Formula, Symmetry, System, Theory, Vacuum work function [eV]
tetragonal Ag1 Al3(110) surface, #129, 10.2 Å film, r²SCAN+SOC, 4.5
tetragonal Au5 Cu1 Sn4(110) surface, #79, 11.8 Å film, HSE, 4.3
TiRu2Pt2Al3, P4mm, "(110) surface, 4.4 Å film", GGA-PBEsol, 4.8
Sc2Cu2Zn, P4/mbm, "(100) surface, 7.0 Å film", r²SCAN, 3.5
trigonal Ga1 Ru3 Ti2(10-10) surface, #164, 7.4 Å film, r²SCAN+SOC, 4.1
hexagonal Al3 Ge2 Ni1 Y3(10-10) surface, #189, 17.9 Å film, HSE12s, 3.0
tetragonal Ag1 Mg1 Zn2(100) surface, #119, 8.2 Å film, r²SCAN, 4.0
monoclinic Pd5 Sn1(010) surface, #12, 8.0 Å film, HSE, 4.8